Computed values

[SevenNet-0 (machine-learned potential)] HfZr4N5 (space group Immm): E_f = -1.73 eV/atom
[MACE-MPA-0 (machine-learned potential)] Sb2Al3P4As (space group R3m): E_f = -0.19 eV/atom
[DFT-PBE] Cu6SnGa (space group Pmm2, orthorhombic) (remark: doubtful: it includes the strain energy of another functional's geometry): E_f = -0.02 eV/atom
[DFT-PBE] SnPb5Ge6 (space group P-4m2, tetragonal): E_f = 0.22 eV/atom